Computed values

Q: What does HSE06 give for the (10-10) surface of Hf6CuAs2 [P-62m] (6.3 Å film)?
A: The E_vac − E_F is 4.01 eV.

Q: What does BEEF-vdW give for MgLaIrGe2(100) [I-4m2, #119] (d_slab = 12.5 Å)?
A: The E_vac − E_F is 3.81 eV.

Q: What does HSE06 give for Ti4AlSiN2(11-20) [P-6m2, #187] (d_slab = 7.4 Å)?
A: The E_vac − E_F is 3.29 eV.

Task: estimate the LDA result for Ti4FeNi(010) [Cmmm, #65] (d_slab = 14.3 Å) (remark: doubtful).
Answer: E_vac − E_F 4.02 eV

Q: What does HSE06 give for MgSc2N(10-10) [P6_3/mmc, #194] (d_slab = 8.3 Å)?
A: The E_vac − E_F is 3.05 eV.

Task: estimate the AM05 result for Ge3C(010) [Imm2, #44] (d_slab = 11.8 Å).
Answer: E_vac − E_F 4.56 eV

Q: What does r²SCAN+rVV10 give for NbNi3(0001) [R-3m, #166] (d_slab = 12.8 Å)?
A: The E_vac − E_F is 5.01 eV.

Q: What does LDA give for a Sb atom occupying a Pt lattice site in a sheet of HfSnPtS6 (1-in-4 replacement) (remark: doubtful)?
A: The E_vac − E_F is 5.97 eV.